Computed values

Crystal; Symmetry; Case; Functional; Remark; Result
α-cristobalite SiO2(101) surface with 4.9 single silanol groups/nm²; -; "reaction Ga-O-H* + SiH(NMe2)3 → Ga-O-SiH(NMe2)2* + HNMe2 (next cycle's ligand exchange; following O-H* + GaMe3 → O-GaMe2* + CH4 and then O-GaMe2* + H2O → O-GaMe(OH)* + CH4 and then O-GaMe(OH)* + H2O → O-Ga(OH)2* + CH4; the grafted Ga is bonded to one O and one OH of the surface), 1.63 nm² supercell"; r2SCAN+rVV10; "the starting surface has a lower form; so low a frequency is only rough"; transition-state ν_imag (lower bound) 105 cm^-1
monoclinic hafnium(IV) oxide; P2_1/c; Mg-W pair (Mg_Hf–W_Hf), charge +1, spin 1/2, about C1 symmetry, nucleus: O with 1 Mg at 2.01 Å and 2 Hf at 2.01 to 2.05 Å, 2.75 Å from the atom with the most spin; hybrid DFT (HSE06); this charge is never the stable one; "isotropic ¹⁷O hyperfine constant A_iso -5.85 MHz; anisotropic ¹⁷O hyperfine coupling constant b (A∥ = a + 2b) -4.72 MHz; oxygen-17 quadrupole coupling constant (QCC) 0.76 MHz; asymmetry parameter η 0.25; Voronoi spin population of the atom 0.026 electrons; atomic s spin population ρ_s (PAW sphere) 0.001 electrons"